Simulation summary

reaction MoI₄⁺(g) → MoI₃⁺(g) + I(g) | ωB97M-V//ωB97X-D3(BJ) (remark: not checked against measurements; includes a large, rough spin-orbit shift; unsure, as CCSD(T) disagrees) | dissociation energy at 0 K 2.30 eV
4H-silicon carbide, Nb_{Si}, 4H polytype, quasi-cubic (k) Si site, charge +1, no free-carrier scattering, averaged over directions | PBEsol (partly with r²SCAN force constants) + T-matrix and Boltzmann transport (remark: the same calculation in r2SCAN missed its lab check on dopants that give free carriers; the defect's scattering is probably a little low; rough, as it's largely extrapolated to long waves; from a small supercell, whose images affect the defect strongly) | lattice thermal conductivity κL (300 K, 1e21 defects/cm³) 58.4 W m⁻¹ K⁻¹